Calculated properties

Q: What does optB88-vdW//rev-vdW-DF2 give for Si(ads) on Ir(100) (remark: the same calculation in rev-vdW-DF2 missed its lab check)?
A: The ΔE_form (ref. SiH4(g) and H2(g)) is -2.31 eV.